DFT results

Calculations on In₄BiSb₂Se (I4̄2m) (+2% biaxial strain in the (100) plane, other dimensions held) with PBEsol yield a lowest optical phonon at the zone centre (negative if imaginary) of 33.77 cm⁻¹.
With HSE06, we obtain for LaYSe3 (Pnma) a calculated band gap of 2.7 eV.
Calculations on SrPdCl6 (R-3m) with r2SCAN (remark: doubtful) yield a static dielectric constant of 11.
Calculations on V₂W (C2/m) with r2SCAN yield a density of states within about 0.4 eV of the Fermi level of 1.119 states/eV per atom and a highest zone-centre vibration of the computed cell of 309.6 cm⁻¹.